First-principles data

## doubly H-occupied O vacancy in amorphous indium gallium zinc oxide (In:Ga:Zn = 3:2:1), average over sites
DD-PBE0 + transition-state theory with r2SCAN prefactors results
remark: a learned potential made the glass; not checked against measurements; in r2SCAN it would probably ionise first at some sites
log10 of the jump rate in Hz at 100 °C, lowest-barrier H hop between metal neighbours, charge state 0: 1.5
log10 of the jump rate in Hz at 250 °C, lowest-barrier H hop between metal neighbours, charge state 0: 4.7
log10 of the jump rate in Hz at 400 °C, lowest-barrier H hop between metal neighbours, charge state 0: 6.4

## CCHCO* dissociation into CHC* and CO* on Mo(110)
non-spin-polarized r2SCAN+rVV10//rev-vdW-DF2 results
remark: the same calculation in rev-vdW-DF2 missed its lab check; these minima needn't be the lowest
forward activation energy from the local minimum immediately preceding the transition state: 0.746 eV
reverse E_a from the product-side minimum next to the TS: 1.050 eV

## bare Pt(111), Cl atom (in ClMoO2; bonded to Mo) of the adsorbed product of the step MoO2Cl2 → MoO2Cl* + Cl*, coverage 0.94 per nm²
r2SCAN ΔSCF on r2SCAN+rVV10 geometries results
remark: its lab check passed, but had no case like this; the program warned about the relaxation's electronic state; the product may have lower forms
Cl 2p3/2 XPS peak position on a Fermi-referenced binding-energy scale calibrated with one measured line: 198.21 eV

## Ba2Cu3P4 (Ibam), r2SCAN structure, axes c < a < b
r2SCAN meta-GGA results
ballistic conductance per unit area across the (111) plane: 0.267 ×10¹⁵ S/m²

## the gas-phase dissociation BMe(NMe3)⁺ → B(NMe3) + CH3⁺
ωB97M-V//ωB97X-D3(BJ) results
remark: not checked against measurements
dissociation energy D_0: 8.09 eV

## non-polar Pbcn phase of HfO2 with 6.25% of the cations replaced by Sm and 1.56% of the O sites vacant for charge compensation, fully relaxed Hf30Sm2O63 supercell, one special quasi-random structure
DFT (PBEsol) results
remark: not checked against measurements
energy referenced to the polar Pca21 structure: 85.4 meV per formula unit

## gas-phase reaction W(vinyl)Cl5 → WCl5 + vinyl
r2SCAN-D4//PBE0-D3(BJ) results
remark: not checked against measurements; spin-orbit coupling is treated only roughly
BDE at 298 K: 142.6 kJ mol⁻¹

## hexagonal gallium(III) nitride, interstitial Fe, charge +1, spin 3/2, about C3v symmetry, nucleus: N with 4 Ga at 1.94 to 2.09 Å and 1 Fe at 2.11 Å, 2.11 Å from the atom with the most spin, mean of 3 alike
DD-PBE0 on HSE06 geometries results
¹⁴N isotropic hyperfine coupling constant: 4.03 MHz
b(¹⁴N) in A∥ = a + 2b: 0.43 MHz
¹⁴N nuclear quadrupole coupling constant: 0.47 MHz
Voronoi spin population of the atom: 0.034 electrons

## monoclinic (P21/c) Hf0.5Zr0.5O2, clamped to the polar phase's (001) plane at +3% biaxial strain, in its own lowest orientation, one quasi-random Hf16Zr16O64 cell
r2SCAN+rVV10 results
remark: not checked against measurements
shortest edge length of the pseudo-cubic unit cell: 5.094 angstrom
median of the three pseudocubic lattice parameters: 5.191 angstrom
maximum pseudocubic lattice parameter: 5.408 angstrom

## low-density non-crystalline InGaZnO4 (mass density 5.24 g/cm³), Ga atom (bonded to 4 O; 2.84 Å from the defect) at an O vacancy (charge +2; the missing O was bonded to 1 In, 1 Ga and 1 Zn; nearest metals In at 2.5 Å, Zn at 2.7 Å, Ga at 2.8 Å, Zn at 3.0 Å and In at 3.1 Å)
HSE06 on r2SCAN geometries results
remark: such values missed their lab check; a learned potential made the glass
C_Q (e²qQ/h) of ⁷¹Ga: 25.6 MHz

## otherwise H-covered Si(110), reaction In(CH3)3(g) → In(CH3)2* + CH3* (dissociative adsorption) at two bonded surface atoms (bare Si and bare Si), 1.25 nm² cell
r2SCAN+rVV10 results
zero-point energy correction to the adsorption energy before reaction: -0.01 eV
difference in zero-point energy between the product and the separated reactants (product minus reactants): 0.07 eV

## amorphous In-Ga-Zn-O (In:Ga:Zn = 3:1:2), O atom (bonded to 3 In and 1 Ga at 1.94 to 2.28 Å), defect-free quenched configuration #4
HSE06 on r2SCAN geometries results
remark: such values missed their lab check; a learned potential made the glass
C_Q (e²qQ/h) of ¹⁷O: -2.97 MHz